Relaxed structures from a DFT study of Pd on Au's site at the 1/2⟨110⟩ 60° dislocation in Au (Fm-3m)

They can include metastable forms and reference structures, such as a clean host or a free molecule. Learned potentials proposed many of the starting structures, and made any amorphous part.

The defect in the dipole's cell (Au629Pd), relaxed in PBEsol with the first 426 atoms held:
630
Lattice="43.9403 0 -0.7218 1.2405 28.2963 0.7132 0 0 8.6613" pbc="T T T"
Au 20.598 1.246 -0.286
Au 27.482 3.318 -0.309
Au 32.586 3.256 -0.284
Au 22.343 3.484 -0.265
Au 42.462 10.467 -0.264
Au 44.093 12.923 -0.321
Au 37.706 3.279 -0.156
Au 29.203 5.614 -0.243
Au 34.266 5.583 -0.192
Au 24.117 5.735 -0.234
Au 30.933 7.942 -0.177
Au 25.957 8.037 -0.189
Au 40.888 8.031 -0.162
Au 41.219 1.049 -0.068
Au 39.33 5.637 -0.109
Au 35.922 7.942 -0.146
Au 42.842 3.41 -0.025
Au 19.93 20.302 0.224
Au 3.418 10.666 0.269
Au 1.867 8.208 0.388
Au 1.799 15.387 0.369
Au 20.11 27.293 0.397
Au 0.494 5.775 0.713
Au 44.384 24.811 0.692
Au 2.457 1.239 0.805
Au 4.097 3.591 0.917
Au 23.183 1.144 1.118
Au 7.662 1.351 1.085
Au 30.035 3.273 1.136
Au 18.012 1.334 1.193
Au 12.848 1.4 1.218
Au 35.143 3.259 1.212
Au 24.919 3.391 1.15
Au 19.751 3.582 1.217
Au 31.735 5.588 1.218
Au 26.666 5.664 1.198
Au 21.545 5.822 1.233
Au 5.761 5.899 1.224
Au 43.357 8.107 1.224
Au 40.011 10.398 1.245
Au 41.647 12.837 1.196
Au 43.294 15.285 1.17
Au 38.634 0.983 1.28
Au 9.334 3.659 1.262
Au 14.542 3.7 1.284
Au 36.798 5.597 1.295
Au 16.305 5.97 1.303
Au 33.429 7.931 1.283
Au 28.44 7.978 1.257
Au 38.409 7.977 1.301
Au 23.492 8.119 1.263
Au 18.646 8.322 1.307
Au 25.274 10.454 1.323
Au 43.805 1.14 1.448
Au 40.27 3.332 1.357
Au 41.872 5.698 1.374
Au 11.007 5.981 1.366
Au 9.122 8.33 1.445
Au 13.89 8.419 1.369
Au 20.42 10.669 1.357
Au 15.572 10.831 1.417
Au 22.11 13.006 1.426
Au 10.721 10.801 1.496
Au 12.356 13.234 1.533
Au 17.24 13.196 1.471
Au 18.917 15.545 1.533
Au 4.005 22.616 1.545
Au 2.067 27.171 1.468
Au 5.866 10.718 1.619
Au 7.485 13.149 1.627
Au 9.132 15.587 1.625
Au 14.023 15.634 1.564
Au 20.619 17.889 1.6
Au 10.79 18.008 1.618
Au 15.715 18.008 1.606
Au 7.477 20.34 1.625
Au 12.456 20.394 1.639
Au 9.081 22.722 1.625
Au 5.604 24.982 1.56
Au 7.237 27.334 1.633
Au 4.296 8.295 1.67
Au 4.246 15.476 1.737
Au 5.88 17.917 1.686
Au 2.531 20.204 1.712
Au 17.445 20.357 1.665
Au 14.144 22.739 1.703
Au 19.211 22.674 1.725
Au 10.732 25.063 1.705
Au 0.971 10.565 1.813
Au 2.598 13.026 1.765
Au 0.98 17.745 1.847
Au 20.953 24.951 1.775
Au 15.841 25.058 1.786
Au 22.688 27.201 1.808
Au 12.407 27.382 1.825
Au 17.54 27.356 1.858
Au 43.414 27.073 2.108
Au 1.488 3.501 2.22
Au 3.093 5.848 2.314
Au 5.052 1.319 2.366
Au 20.598 1.246 2.601
Au 10.262 1.38 2.627
Au 27.482 3.318 2.578
Au 32.586 3.256 2.603
Au 22.343 3.484 2.622
Au 6.723 3.623 2.591
Au 29.203 5.614 2.644
Au 42.462 10.467 2.623
Au 44.093 12.923 2.566
Au 44.024 20.101 2.555
Au 15.429 1.388 2.66
Au 37.706 3.279 2.731
Au 11.938 3.695 2.737
Au 17.148 3.66 2.698
Au 34.266 5.583 2.695
Au 24.117 5.735 2.653
Au 18.942 5.908 2.709
Au 30.933 7.942 2.711
Au 35.922 7.942 2.741
Au 25.957 8.037 2.698
Au 40.888 8.031 2.725
Au 21.054 8.219 2.725
Au 41.219 1.049 2.819
Au 39.33 5.637 2.779
Au 8.383 5.939 2.796
Au 13.651 5.997 2.784
Au 11.514 8.386 2.846
Au 16.263 8.397 2.781
Au 22.843 10.556 2.78
Au 17.998 10.77 2.828
Au 42.842 3.41 2.863
Au 13.146 10.839 2.897
Au 19.678 13.114 2.891
Au 14.798 13.238 2.943
Au 1.439 22.538 2.922
Au 3.031 24.902 2.941
Au 6.713 8.3 2.967
Au 8.297 10.752 2.992
Au 9.92 13.196 3.019
Au 11.576 15.624 3.033
Au 16.472 15.608 2.99
Au 18.173 17.963 3.049
Au 6.548 22.679 3.028
Au 4.653 27.264 2.984
Au 5.044 13.1 3.134
Au 6.69 15.538 3.118
Au 8.333 17.971 3.086
Au 13.252 18.023 3.052
Au 4.998 20.283 3.091
Au 19.93 20.302 3.111
Au 9.963 20.378 3.069
Au 14.952 20.387 3.098
Au 11.613 22.74 3.112
Au 8.168 25.039 3.072
Au 3.418 10.666 3.156
Au 3.428 17.845 3.199
Au 16.676 22.719 3.165
Au 18.393 25.019 3.232
Au 13.289 25.069 3.204
Au 9.827 27.364 3.191
Au 1.867 8.208 3.275
Au 1.799 15.387 3.256
Au 20.11 27.293 3.284
Au 14.975 27.384 3.3
Au 0.494 5.775 3.6
Au 44.384 24.811 3.579
Au 2.457 1.239 3.692
Au 4.097 3.591 3.804
Au 23.183 1.144 4.005
Au 7.662 1.351 3.972
Au 30.035 3.273 4.023
Au 24.919 3.391 4.037
Au 18.012 1.334 4.08
Au 12.848 1.4 4.105
Au 35.143 3.259 4.099
Au 19.751 3.582 4.104
Au 9.334 3.659 4.149
Au 31.735 5.588 4.105
Au 26.666 5.664 4.085
Au 21.545 5.822 4.12
Au 5.761 5.899 4.111
Au 28.44 7.978 4.144
Au 43.357 8.107 4.111
Au 40.011 10.398 4.132
Au 41.647 12.837 4.083
Au 43.294 15.285 4.057
Au 38.634 0.983 4.167
Au 40.27 3.332 4.244
Au 14.542 3.7 4.171
Au 36.798 5.597 4.182
Au 16.305 5.97 4.191
Au 33.429 7.931 4.17
Au 38.409 7.977 4.188
Au 23.492 8.119 4.15
Au 18.646 8.322 4.194
Au 25.274 10.454 4.21
Au 20.42 10.669 4.245
Au 43.805 1.14 4.335
Au 41.872 5.698 4.261
Au 11.007 5.981 4.253
Au 9.122 8.33 4.332
Au 13.89 8.419 4.257
Au 15.572 10.831 4.304
Au 22.11 13.006 4.313
Au 10.721 10.801 4.383
Au 12.356 13.234 4.42
Au 17.24 13.196 4.358
Au 18.917 15.545 4.42
Au 4.005 22.616 4.433
Au 5.604 24.982 4.447
Au 2.067 27.171 4.355
Au 5.866 10.718 4.506
Au 7.485 13.149 4.514
Au 9.132 15.587 4.512
Au 14.023 15.634 4.451
Au 20.619 17.889 4.487
Au 10.79 18.008 4.505
Au 15.715 18.008 4.493
Au 7.477 20.34 4.512
Au 12.456 20.394 4.526
Au 9.081 22.722 4.512
Au 7.237 27.334 4.52
Au 4.296 8.295 4.557
Au 4.246 15.476 4.624
Au 5.88 17.917 4.573
Au 2.531 20.204 4.599
Au 17.445 20.357 4.552
Au 14.144 22.739 4.59
Au 19.211 22.674 4.612
Au 10.732 25.063 4.592
Au 0.971 10.565 4.7
Au 2.598 13.026 4.652
Au 0.98 17.745 4.734
Au 20.953 24.951 4.662
Au 15.841 25.058 4.673
Au 22.688 27.201 4.695
Au 12.407 27.382 4.712
Au 17.54 27.356 4.746
Au 43.414 27.073 4.996
Au 1.488 3.501 5.107
Au 3.093 5.848 5.201
Au 5.052 1.319 5.253
Au 44.024 20.101 5.442
Au 20.598 1.246 5.488
Au 10.262 1.38 5.514
Au 15.429 1.388 5.547
Au 27.482 3.318 5.465
Au 32.586 3.256 5.49
Au 22.343 3.484 5.51
Au 6.723 3.623 5.478
Au 29.203 5.614 5.531
Au 24.117 5.735 5.54
Au 42.462 10.467 5.51
Au 44.093 12.923 5.453
Au 37.706 3.279 5.618
Au 11.938 3.695 5.624
Au 17.148 3.66 5.586
Au 34.266 5.583 5.582
Au 18.942 5.908 5.596
Au 30.933 7.942 5.598
Au 35.922 7.942 5.628
Au 25.957 8.037 5.586
Au 40.888 8.031 5.612
Au 21.054 8.219 5.612
Au 41.219 1.049 5.706
Au 39.33 5.637 5.666
Au 8.383 5.94 5.683
Au 13.651 5.997 5.671
Au 11.514 8.386 5.733
Au 16.263 8.397 5.668
Au 22.843 10.556 5.667
Au 17.998 10.77 5.715
Au 42.842 3.41 5.75
Au 13.145 10.839 5.784
Au 19.678 13.114 5.778
Au 14.798 13.238 5.83
Au 1.439 22.538 5.809
Au 3.031 24.902 5.828
Au 6.713 8.3 5.855
Au 8.297 10.752 5.879
Au 9.92 13.196 5.906
Au 11.576 15.624 5.92
Au 16.472 15.608 5.877
Au 13.252 18.023 5.939
Au 18.173 17.963 5.936
Au 6.548 22.679 5.916
Au 4.653 27.264 5.871
Au 3.418 10.666 6.043
Au 5.044 13.1 6.021
Au 6.69 15.538 6.005
Au 8.333 17.971 5.973
Au 4.998 20.283 5.978
Au 19.93 20.302 5.998
Au 9.963 20.378 5.956
Au 14.952 20.387 5.985
Au 11.613 22.74 5.999
Au 8.168 25.039 5.959
Au 1.799 15.387 6.143
Au 3.428 17.845 6.086
Au 16.676 22.719 6.052
Au 18.393 25.019 6.119
Au 13.289 25.069 6.091
Au 9.827 27.364 6.078
Au 1.867 8.208 6.162
Au 20.11 27.293 6.171
Au 14.975 27.384 6.187
Au 0.494 5.775 6.487
Au 44.384 24.811 6.466
Au 2.457 1.239 6.579
Au 4.097 3.591 6.692
Au 23.183 1.144 6.893
Au 7.662 1.351 6.859
Au 30.035 3.273 6.91
Au 24.919 3.391 6.925
Au 43.294 15.285 6.944
Au 18.012 1.334 6.968
Au 12.848 1.4 6.992
Au 35.143 3.259 6.987
Au 19.751 3.582 6.991
Au 9.334 3.659 7.037
Au 31.735 5.588 6.992
Au 26.666 5.664 6.973
Au 21.545 5.822 7.007
Au 5.761 5.899 6.998
Au 28.44 7.978 7.031
Au 23.492 8.119 7.038
Au 43.357 8.107 6.999
Au 40.011 10.398 7.019
Au 41.647 12.837 6.971
Au 38.634 0.983 7.053
Au 40.27 3.332 7.131
Au 14.542 3.7 7.058
Au 36.798 5.597 7.069
Au 41.872 5.698 7.149
Au 11.007 5.981 7.14
Au 16.305 5.97 7.078
Au 33.429 7.931 7.057
Au 38.409 7.977 7.075
Au 18.646 8.322 7.081
Au 13.89 8.419 7.144
Au 25.274 10.454 7.098
Au 20.42 10.669 7.131
Au 43.805 1.14 7.223
Au 9.122 8.33 7.219
Au 15.572 10.831 7.191
Au 22.11 13.006 7.2
Au 17.24 13.196 7.245
Au 2.067 27.171 7.242
Au 10.721 10.801 7.27
Au 12.356 13.234 7.307
Au 18.917 15.545 7.307
Au 14.023 15.634 7.338
Au 4.005 22.616 7.32
Au 5.604 24.982 7.334
Au 4.296 8.295 7.444
Au 5.866 10.718 7.393
Au 7.485 13.149 7.402
Au 9.132 15.587 7.399
Au 20.619 17.889 7.374
Au 10.79 18.008 7.392
Au 15.715 18.008 7.38
Au 7.477 20.34 7.399
Au 12.456 20.394 7.413
Au 17.445 20.357 7.439
Au 9.081 22.722 7.399
Au 7.237 27.334 7.407
Au 2.598 13.026 7.539
Au 4.246 15.476 7.511
Au 5.88 17.917 7.461
Au 2.531 20.204 7.486
Au 14.144 22.739 7.477
Au 19.211 22.674 7.499
Au 20.953 24.951 7.549
Au 10.732 25.063 7.479
Au 0.971 10.565 7.586
Au 0.98 17.745 7.621
Au 15.841 25.058 7.56
Au 22.688 27.201 7.582
Au 12.407 27.382 7.599
Au 17.54 27.356 7.633
Au 43.414 27.073 7.883
Au 1.488 3.502 7.994
Au 5.052 1.319 8.14
Au 3.093 5.848 8.088
Au 44.024 20.101 8.33
Au 10.262 1.38 8.401
Au 15.429 1.388 8.434
Au 6.723 3.623 8.365
Au 11.938 3.695 8.511
Au 17.148 3.66 8.472
Au 18.942 5.908 8.483
Au 21.054 8.219 8.499
Au 8.383 5.939 8.569
Au 13.651 5.997 8.558
Au 11.514 8.386 8.62
Au 16.263 8.397 8.555
Au 22.843 10.556 8.554
Au 17.998 10.77 8.602
Au 6.713 8.3 8.741
Au 13.146 10.839 8.671
Au 19.678 13.114 8.665
Au 14.798 13.238 8.717
Au 1.439 22.538 8.695
Au 3.031 24.902 8.715
Au 8.297 10.752 8.766
Au 9.92 13.196 8.793
Au 11.576 15.624 8.807
Au 16.472 15.608 8.764
Au 13.252 18.023 8.826
Au 18.173 17.963 8.823
Au 9.963 20.378 8.843
Au 6.548 22.679 8.802
Au 8.168 25.039 8.846
Au 4.653 27.264 8.757
Au 5.044 13.1 8.908
Au 6.69 15.538 8.892
Au 8.333 17.971 8.86
Au 4.998 20.283 8.865
Au 14.952 20.387 8.872
Au 11.613 22.74 8.886
Au 16.676 22.719 8.939
Au 3.428 17.845 8.973
Au 18.393 25.019 9.006
Au 13.289 25.069 8.977
Au 9.827 27.364 8.965
Au 14.975 27.384 9.074
Au 30.898 0.942 -0.379
Au 25.764 1.047 -0.359
Au 36.045 0.955 -0.278
Au 37.557 10.348 -0.157
Au 39.202 12.78 -0.185
Au 40.848 15.216 -0.2
Au 42.471 17.647 -0.218
Au 32.637 10.307 -0.127
Au 27.719 10.376 -0.126
Au 29.421 12.731 -0.065
Au 34.315 12.703 -0.104
Au 35.972 15.125 -0.088
Au 37.595 17.568 -0.058
Au 24.542 12.895 -0.036
Au 31.095 15.103 -0.015
Au 26.218 15.234 0.036
Au 32.747 17.508 0.028
Au 39.175 20.023 -0.028
Au 21.354 15.453 0.075
Au 27.903 17.577 0.098
Au 23.054 17.792 0.144
Au 29.665 19.941 0.129
Au 34.369 19.935 0.071
Au 32.201 22.298 0.124
Au 37.481 22.379 0.123
Au 24.85 20.128 0.199
Au 26.926 22.433 0.214
Au 33.922 24.62 0.185
Au 28.722 24.673 0.223
Au 21.758 22.605 0.272
Au 39.143 24.695 0.317
Au 23.528 24.861 0.303
Au 30.444 26.939 0.263
Au 35.605 26.938 0.29
Au 25.273 27.098 0.325
Au 40.816 26.997 0.544
Au 42.774 22.468 0.582
Au 33.466 0.94 1.093
Au 28.334 0.977 1.064
Au 30.176 10.325 1.318
Au 35.099 10.315 1.309
Au 36.759 12.734 1.306
Au 38.407 15.169 1.306
Au 40.024 17.601 1.317
Au 41.593 20.023 1.275
Au 31.869 12.699 1.363
Au 26.978 12.798 1.392
Au 33.534 15.099 1.396
Au 35.17 17.523 1.435
Au 28.654 15.145 1.455
Au 23.786 15.343 1.5
Au 30.323 17.505 1.512
Au 32.018 19.9 1.541
Au 36.765 19.99 1.486
Au 25.48 17.681 1.568
Au 27.269 20.023 1.614
Au 34.849 22.336 1.558
Au 29.555 22.359 1.62
Au 31.329 24.618 1.636
Au 22.402 20.224 1.66
Au 40.106 22.419 1.68
Au 24.326 22.521 1.692
Au 36.53 24.657 1.654
Au 26.119 24.761 1.708
Au 33.022 26.922 1.703
Au 27.861 27.003 1.731
Au 38.204 26.966 1.825
Au 41.771 24.725 1.988
Au 30.898 0.943 2.508
Au 25.763 1.047 2.528
Au 36.043 0.955 2.609
Au 37.557 10.348 2.73
Au 39.202 12.779 2.701
Au 40.847 15.215 2.688
Au 42.471 17.648 2.669
Au 32.638 10.305 2.76
Au 27.719 10.376 2.762
Au 29.421 12.729 2.822
Au 34.315 12.704 2.784
Au 35.97 15.126 2.799
Au 37.593 17.569 2.828
Au 24.541 12.895 2.851
Au 31.094 15.096 2.874
Au 26.218 15.233 2.922
Au 32.747 17.489 2.922
Au 39.175 20.023 2.859
Au 21.355 15.453 2.962
Au 27.9 17.575 2.986
Au 23.055 17.792 3.032
Au 29.653 19.937 3.028
Au 34.379 19.933 2.97
Au 32.205 22.319 3.027
Au 37.48 22.379 3.011
Au 24.85 20.127 3.086
Au 26.923 22.431 3.101
Au 33.926 24.622 3.07
Au 28.723 24.674 3.112
Au 30.444 26.939 3.15
Au 21.757 22.605 3.159
Au 39.143 24.695 3.205
Au 23.527 24.86 3.19
Au 35.605 26.937 3.177
Au 25.273 27.097 3.212
Au 40.817 26.997 3.431
Au 42.773 22.468 3.469
Au 33.465 0.94 3.98
Au 28.334 0.976 3.951
Au 30.175 10.325 4.205
Au 35.1 10.315 4.195
Au 31.869 12.697 4.25
Au 36.76 12.734 4.193
Au 38.407 15.17 4.192
Au 40.024 17.602 4.204
Au 41.593 20.023 4.163
Au 26.978 12.798 4.28
Au 28.653 15.145 4.344
Au 33.533 15.099 4.288
Au 35.169 17.522 4.326
Au 23.787 15.343 4.387
Au 30.323 17.505 4.401
Au 36.765 19.99 4.378
Au 34.847 22.338 4.447
Au 25.48 17.68 4.456
Au 32.014 19.903 4.458
Au 27.268 20.023 4.504
Au 22.402 20.224 4.548
Au 29.55 22.359 4.506
Au 31.328 24.617 4.527
Au 36.529 24.657 4.542
Au 40.105 22.419 4.567
Au 24.326 22.521 4.579
Au 26.119 24.76 4.595
Au 33.021 26.922 4.589
Au 27.861 27.003 4.618
Au 38.204 26.966 4.713
Au 41.771 24.725 4.875
Au 30.898 0.942 5.395
Au 25.763 1.047 5.415
Au 36.044 0.955 5.496
Au 32.637 10.306 5.647
Au 37.557 10.347 5.618
Au 27.719 10.376 5.649
Au 39.202 12.779 5.589
Au 40.847 15.215 5.574
Au 42.471 17.648 5.556
Au 29.421 12.73 5.71
Au 34.316 12.702 5.67
Au 24.542 12.895 5.738
Au 35.972 15.125 5.686
Au 37.595 17.568 5.715
Au 39.174 20.023 5.746
Au 31.095 15.101 5.762
Au 26.218 15.233 5.81
Au 21.354 15.453 5.849
Au 32.745 17.509 5.818
Au 27.904 17.578 5.875
Au 23.054 17.792 5.919
Au 29.664 19.943 5.925
Au 34.369 19.939 5.87
Au 32.194 22.3 5.928
Au 37.479 22.379 5.899
Au 24.851 20.128 5.973
Au 26.925 22.433 5.99
Au 21.758 22.605 6.045
Au 33.922 24.621 5.956
Au 28.722 24.674 6.001
Au 30.444 26.939 6.037
Au 39.142 24.695 6.091
Au 23.528 24.86 6.077
Au 35.605 26.938 6.064
Au 25.273 27.098 6.099
Au 40.816 26.997 6.318
Au 42.773 22.467 6.356
Au 28.334 0.976 6.838
Au 33.466 0.94 6.867
Au 41.593 20.023 7.05
Au 30.176 10.326 7.092
Au 35.1 10.315 7.083
Au 31.869 12.7 7.137
Au 36.76 12.733 7.08
Au 38.407 15.169 7.079
Au 40.024 17.601 7.091
Au 26.979 12.8 7.167
Au 33.534 15.099 7.172
Au 28.657 15.152 7.231
Au 35.173 17.52 7.21
Au 23.786 15.343 7.274
Au 30.333 17.524 7.287
Au 25.48 17.681 7.342
Pd 32.015 19.889 7.33
Au 36.765 19.989 7.263
Au 34.841 22.338 7.332
Au 27.268 20.024 7.39
Au 22.402 20.224 7.434
Au 29.57 22.359 7.392
Au 31.332 24.621 7.413
Au 36.526 24.655 7.429
Au 40.106 22.419 7.454
Au 24.326 22.521 7.466
Au 26.118 24.761 7.482
Au 33.023 26.922 7.477
Au 27.86 27.004 7.505
Au 38.203 26.965 7.599
Au 41.771 24.726 7.761
